Calculated properties

With DFT-LDA, we obtain for Mg2Zn3Se4Te [Imm2] (remark: doubtful: it includes the strain energy of another functional's geometry) an energy of formation of -0.74 eV/atom. With vdW-DF2, we obtain for YOs2GeP [I4mm] (remark: doubtful: it includes the strain energy of another functional's geometry) an energy of formation of -0.37 eV/atom.